With HSE06@PBE, we obtain for GaBPAs [R3m] a calculated electronic band gap of 1.38 eV.